Simulation summary

r2SCAN with HSE06 band edges run on Al5Y3O12 garnet, Si interstitial (Si_i), optimal growth conditions for doping, Si at 0 eV on a chemical-potential scale where the pure element is 0 (remark: a lower state may be missing; an unsure finite-size correction; not checked against measurements) finished: formation energy with Fermi level at valence band top (charge +4) = -9.88 eV, formation energy with Fermi level at valence band top (charge +3) = -5.87 eV, formation energy with Fermi level in mid gap = 2.63 eV
r2SCAN+rVV10 with HSE06 band edges run on AlSb (space group F-43m), Ti interstitial (Ti_i), optimal growth conditions for doping, Ti at -0.97 eV on a chemical-potential scale where the pure element is 0 (remark: a lower state may be missing; the defect may not keep this charge in a larger cell; an unsure finite-size correction; not checked against measurements) finished: formation energy with Fermi level at valence band top (charge +3) = 1.25 eV
hybrid DFT (HSE06) run on ordered Ga0.125Al0.875N (space group Cm), Ta interstitial (Ta_i), ordered compound, μ_i set to the pure elements (remark: a lower state may be missing; an unsure finite-size correction; a hybrid suits this metal reservoir poorly; not checked against measurements) finished: formation energy with Fermi level at valence band top (charge +5) = -1.59 eV
r2SCAN with HSE06 band edges run on α-Ga2O3 (space group R-3c), Mo interstitial (Mo_i), optimal growth conditions for doping, Mo at -0.09 eV on a chemical-potential scale where the pure element is 0 (remark: a lower state may be missing; not checked against measurements) finished: formation energy with Fermi level at valence band top (charge +2) = -1.84 eV
r2SCAN with HSE06 band edges run on cuprite (Cu2O), Cl interstitial (Cl_i), optimal growth conditions for doping, Cl at -1.21 eV on a chemical-potential scale where the pure element is 0 (remark: a lower state may be missing; not checked against measurements) finished: formation energy with Fermi level at valence band top (charge 0) = 1.89 eV, formation energy with Fermi level at valence band top (charge -1) = 3.14 eV, formation energy with Fermi level in mid gap = 1.89 eV
r2SCAN+rVV10 with HSE06 band edges run on zinc-blende CdTe (space group F-43m), Au on Cd's site, with chemical potentials relative to the elements of 0 eV for Au and 0 eV for Cd (remark: not checked against measurements) finished: formation energy with Fermi level at valence band top (charge -1) = 2.44 eV, formation energy with Fermi level in mid gap = 1.65 eV
r2SCAN with HSE06 band edges run on sphalerite ZnSe, Zr at the Zn position (Zr_Zn), at the chemical-potential limit giving the lowest formation energy, Δμ(Zr) = -1.49 eV, Δμ(Zn) = -0.04 eV (elemental references) (remark: not checked against measurements) finished: formation energy with Fermi level at valence band top (charge +2) = -0.99 eV, formation energy with Fermi level at valence band top (charge +1) = 0.36 eV, formation energy with Fermi level at valence band top (charge 0) = 2.52 eV, formation energy with Fermi level in mid gap = 1.43 eV
r2SCAN+rVV10 with HSE06 band edges run on molybdenite (MoS2) (space group P6_3/mmc), Al at the Mo position (Al_Mo), at the chemical-potential limit giving the lowest formation energy, Δμ(Al) = -3.15 eV, Δμ(Mo) = -2.97 eV (elemental references) (remark: not checked against measurements) finished: formation energy with Fermi level at valence band top (charge 0) = 3.31 eV, formation energy with Fermi level at valence band top (charge -1) = 3.73 eV, formation energy with Fermi level in mid gap = 2.99 eV
r2SCAN with HSE06 band edges run on zinc-blende SiC, Ru at the C position (Ru_C), at the chemical-potential limit giving the lowest formation energy, Δμ(Ru) = -0.84 eV, Δμ(C) = -0.11 eV (elemental references) (remark: not converged with the cell's size; an unsure finite-size correction; not checked against measurements) finished: formation energy with Fermi level at valence band top (charge +3) = 4.60 eV
r2SCAN with HSE06 band edges run on hexagonal La2O3 (space group P-3m1), Rh at the La position (Rh_La), at the chemical-potential limit giving the lowest formation energy, Δμ(Rh) = 0 eV, Δμ(La) = -6.43 eV (elemental references) (remark: an unsure finite-size correction; not checked against measurements) finished: formation energy with Fermi level at valence band top (charge +6) = -3.46 eV
r2SCAN+rVV10 with HSE06 band edges + a hydrogenic model with r2SCAN's band mass run on α-SnO (space group P4/nmm), Au at the Sn position (Au_Sn), at the chemical-potential limit giving the lowest formation energy, Δμ(Au) = -0.32 eV, Δμ(Sn) = 0 eV (elemental references) (remark: an unsure finite-size correction; not converged with the cell's size; not checked against measurements) finished: formation energy with Fermi level at valence band top (charge 0) = 2.96 eV
r2SCAN with HSE06 band edges run on MgAl2O4 spinel (space group Fd-3m), Mo on Mg's site, in the growth that favours it most, with chemical potentials relative to the elements of 0 eV for Mo and -3.05 eV for Mg (remark: not checked against measurements) finished: formation energy with Fermi level at valence band top (charge +2) = -4.86 eV, formation energy with Fermi level at valence band top (charge +1) = -0.68 eV, formation energy with Fermi level at valence band top (charge 0) = 4.34 eV, formation energy with Fermi level at valence band top (charge -1) = 10.54 eV, formation energy with Fermi level at valence band top (charge -2) = 17.60 eV, formation energy with Fermi level at valence band top (charge -3) = 25.61 eV